DFT results

With transition-state theory on rev-vdW-DF2//r²SCAN+rVV10, we obtain for the reaction O-Sb(OEt)2* → O-Sb(OH)(OEt)* + CH2=CH2 (alkene elimination; following O-H* + Sb(OEt)3 → O-Sb(OEt)2* + EtOH; the grafted Sb is bonded to one O of the surface) on OH-terminated α-cristobalite SiO2(101), 4.9 single SiOH/nm² (surface cell area 1.63 nm²) (remark: not checked against measurements) a log10 of the rate constant of crossing the barrier in s⁻¹ (100 °C) of -12.2, a log10 of the rate constant of crossing the barrier in s⁻¹ (200 °C) of -6.9, a log10 of the rate constant of crossing the barrier in s⁻¹ (300 °C) of -3.4 and a log10 of the rate constant of crossing the barrier in s⁻¹ (400 °C) of -0.9.
With RPBE ΔSCF on r²SCAN+rVV10 geometries, we obtain for a C atom (bonded to 2 H, N and C; one of 4 alike) of intact adsorbed Zr(NEtMe)4 on bare NiSi(010), in the setting Pnma, whose b is the shortest axis (coverage 0.44 per nm²) (remark: its lab check passed, but had no case like this; the thin slab distorts; the surface is metastable, as it has a lower form; partly dissociated, with a bond stretched by over 18%; a charge-transfer final state, so the main line may lie higher) a core-level C 1s binding energy (from the Fermi level, calibrated to one measured line) of 286.09 eV.
Calculations on a surface O atom (bonded to Si, and to Si of the adsorbate; level with the adsorbate-free surface's top heavy atom) beside the adsorbed product of the step O-H* + SiH2(NEt2)2 → O-SiH2(NEt2)* + HNEt2 on Si(100)-(2×1) slab with one OH at the same end of every dimer in a row and one H at the opposite end (surface coverage 0.85 nm⁻²) with r²SCAN ΔSCF on r²SCAN+rVV10 geometries (remark: its lab check passed, but had no case like this; the surface is metastable, as it has a lower form; the product may have lower forms) yield a core-level O 1s binding energy (from the vacuum level of the adsorbate-free surface, calibrated to one measured line) of 536.19 eV.
Calculations on an O atom (bonded to 3 Ga; 3.72 Å from the defect) at an O vacancy holding two H (charge +2; as one H on metal and a hydroxyl; the missing O was bonded to 1 In and 2 Ga; nearest metals Ga at 1.8 Å, In at 2.2 Å, Ga at 2.5 Å, Ga at 3.4 Å and Ga at 3.8 Å) in amorphous In-Ga-Zn oxide (In:Ga:Zn = 2:3:1) with LAK on r²SCAN geometries (remark: such values missed their lab check; a learned potential made the glass) yield a quadrupole coupling C_Q of ¹⁷O of 5.89 MHz.